Calculated properties

| crystal | space group | system | method | calculated Eg [eV] |
|---|---|---|---|---|
| (100)-oriented CoFeSrSi₂ surface | No. 119 | 7.9 Å film | HISS | 0.00 |